Computed values

GGA-PBEsol predicts that SnNaCl3 (Pm) (remark: doubtful) has a hole mass (harmonic mean over directions) of 1.446 m_e. GGA-PBEsol predicts that CuSiSbS (R3m) has a theoretical smallest direct gap of 0.889 eV.